| formula | space group | theory | result |
|---|---|---|---|
| PtVO4 | P-421m | Boltzmann equation in r²SCAN+U | κC/(κP + κC) at T = 300 K (r2SCAN+U phonon BTE) 0.88 %; mean relative phonon linewidth at 300 K (BTE, r2SCAN+U) 0.91 % |
| Mg₄VO₅ | I4/m, No. 87 | Boltzmann equation in r²SCAN+U | κC/(κP + κC) at T = 300 K (r2SCAN+U phonon BTE) 1.61 %; mean relative phonon linewidth at 300 K (r2SCAN+U) 0.7 % |
| TiTaO₄ | I4₁md, No. 109 | Boltzmann equation in r²SCAN+U | κC/(κP + κC) at T = 300 K (r2SCAN+U phonon BTE) 5.40 %; mean relative phonon linewidth at 300 K (BTE, r2SCAN+U) 1.91 % |
| Pt2TiO6 | Pnnm | Boltzmann equation in r²SCAN+U | κC/(κP + κC) at T = 300 K (r2SCAN+U phonon BTE) 2.21 %; ratio of κph along the most conductive direction to that along the least conductive (300 K, Boltzmann equation, r²SCAN+U) 2.99; κ_lat along the lowest-conductivity axis (T = 300 K, BTE, r²SCAN+U) 13.78 W m-1 K-1; mean relative phonon linewidth at 300 K (BTE, r2SCAN+U) 1.70 %; average lattice thermal conductivity at 300 K (r2SCAN+U) 24.0 W m-1 K-1 |
| Ca2Cu3O5 | Cmmm | Boltzmann equation in r²SCAN+U | κC/(κP + κC) at T = 300 K (r2SCAN+U phonon BTE) 11.76 %; mean relative phonon linewidth at 300 K (BTE, r2SCAN+U) 3.60 % |
| HfVO₃ | Pnma, No. 62 | Boltzmann equation in r²SCAN+U | κC/(κP + κC) at T = 300 K (r2SCAN+U phonon BTE) 8.00 %; mean relative phonon linewidth at 300 K (BTE, r2SCAN+U) 3.10 % |
| MoBO3 | C2/c | Boltzmann equation in r²SCAN+U | κC/(κP + κC) at T = 300 K (r2SCAN+U phonon BTE) 0.82 %; mean relative phonon linewidth at 300 K (BTE, r2SCAN+U) 0.60 % |
| MoOF₃ | Cm, No. 8 | Boltzmann equation in r²SCAN+U+rVV10 | κC/(κP + κC) at T = 300 K (r2SCAN+U phonon BTE) 7.79 %; average phonon linewidth-to-frequency ratio at 300 K from r2SCAN+U+vdW 2.6 % |
| Mo2O3 | Pbcn | Boltzmann equation in r²SCAN+U | κC/(κP + κC) at T = 300 K (r2SCAN+U phonon BTE) 1.38 %; mean relative phonon linewidth at 300 K (BTE, r2SCAN+U) 0.77 % |
| TiV3O8 | P1 | Boltzmann equation in r²SCAN+U | κC/(κP + κC) at T = 300 K (r2SCAN+U phonon BTE) 9.56 %; mean relative phonon linewidth at 300 K (BTE, r2SCAN+U) 1.82 % |
| Cu₂CdO₄ | I4₁/a, No. 88 | Boltzmann equation in r²SCAN+U | κC/(κP + κC) at T = 300 K (r2SCAN+U phonon BTE) 3.93 %; ratio of κph along the most conductive direction to that along the least conductive (300 K, Boltzmann equation, r²SCAN+U) 1.26; κ_lat along the lowest-conductivity axis (T = 300 K, BTE, r²SCAN+U) 8.50 W m-1 K-1; mean relative phonon linewidth at 300 K (r2SCAN+U) 1.5 %; average lattice thermal conductivity at 300 K (r2SCAN+U) 9.24 W m-1 K-1 |
| LuTiO3 | Pnma | Boltzmann equation in r²SCAN+U | κC/(κP + κC) at T = 300 K (r2SCAN+U phonon BTE) 11.09 %; mean relative phonon linewidth at 300 K (r2SCAN+U) 2.5 % |